DFT results

According to PET-OMat-S (machine-learned potential), MoNi3Ag4 (space group R3m) has an elastic stiffness coefficient c44 of 40.05 GPa, a νH of 0.378, a longitudinal wave speed cL in a polycrystal of 4.316 km/s, an isotropic aggregate VS of 1.909 km/s and a Debye temperature from elastic wave velocities of 260.9 K.
At the MACE-MPA-0 (machine-learned potential) level, MnCo2InN (space group P4/mmm) shows an elastic stiffness coefficient c44 of 81.03 GPa, a νH of 0.292, a longitudinal wave speed cL in a polycrystal of 5.795 km/s, an isotropic aggregate VS of 3.143 km/s and a Debye temperature from elastic wave velocities of 459.7 K.
At the PET-OMat-S (machine-learned potential) level, SrFeBi2O6 (space group R3) shows an elastic stiffness coefficient c44 of 46.92 GPa, a νH of 0.339, a longitudinal wave speed cL in a polycrystal of 4.685 km/s, an isotropic aggregate VS of 2.314 km/s and a Debye temperature from elastic wave velocities of 312.3 K.
At the DFT (PBEsol) level, PdAgZnAl (space group F-43m) shows an elastic stiffness coefficient c44 of 77.27 GPa and a νH of 0.378.